one Mo atom on free-standing monolayer 1T-SnS2 with two S vacancies, one in each face and as close as they can be by HSE06+rVV10 on r²SCAN+rVV10 geometries (remark: the same calculation in r2SCAN+rVV10 missed its lab check; a lower state that displaces an atom of the sheet isn't counted) -> binding energy at the most stable site, relative to the free atom (positive = bound) 5.09 eV, energy relative to an adatom on the pristine sheet at its deepest site -1.56 eV